Simulation summary

compound & case & theory & remark & result \\
\hline
Ga,Ta-codoped polar orthorhombic Hf$_{0.5}$Zr$_{0.5}$O$_{2}$ (Pca2₁) with 3.12% Ga and 3.12% Ta on the cation sites & stress-free, one quasi-random Hf15Zr15GaTaO64 cell & PBEsol & not checked against measurements & theoretical E$_{gap}$ (counting any defect levels) 3.67 eV \\
Y-substituted wurtzite GaN (16.7% cation-site substitution) & (0001) film at +2% biaxial strain, one quasi-random Ga40Y8N48 cell, lowest unconstrained path found for polarization reversal in 48 formula units & HSE06 on r2SCAN+rVV10 geometries & - & theoretical E$_{gap}$ (at the transition state) 2.69 eV \\